First-principles data

compound  symmetry  case  theory  remark  result
m-hafnium dioxide  -  Ir_{Hf}, net spin 1 μB at charge -4 and 0 μB at charge -5, in a metastable form at charge -5  HISS  one charge is never the lowest (negative U); an unsure charge correction; such barriers missed their lab check, and real ones can be far lower  classical electron capture barrier at charge -4 from the configuration coordinate diagram 0.14 eV; Marcus electron-capture barrier, q = -4 0.14 eV
c-elemental silicon  -  Ga_{Si}–V_{Si} center, net spin 0 μB at charge +1 and 1 μB at charge 0  DD-r2SCAN  the carrier changes its orbital on the way; from an extrapolated curve; such barriers missed their lab check, and real ones can be far lower  classical electron capture barrier at charge +1 from the configuration coordinate diagram 1.78 eV
β-trisilicon tetranitride  -  Cd_{Si}, net spin 1 μB at charge +1 and 2 μB at charge 0  hybrid DFT (HSE06)  the spin is unsure; a lower electronic state was found; one vibration describes it poorly; such barriers missed their lab check, and real ones can be far lower  classical electron capture barrier at charge +1 from the configuration coordinate diagram 1.35 eV; classical hole capture barrier at charge 0 from the configuration coordinate diagram 0.21 eV
4H-carborundum  P6₃mc  Cl_{C}–V_{C} center, on the hexagonal site of C and the hexagonal site of C, net spin 1 μB at charge 0 and 0 μB at charge -1  DFT (r2SCAN)  from an extrapolated curve; such barriers missed their lab check, and real ones can be far lower  classical hole capture barrier at charge -1 from the configuration coordinate diagram 1.80 eV
alpha-gallium(III) nitride  -  Sb_{Ga}, net spin 0 μB at charge +2 and 1 μB at charge +1  DFT (r2SCAN)  such barriers missed their lab check, and real ones can be far lower  classical hole capture barrier at charge +1 from the configuration coordinate diagram 0.48 eV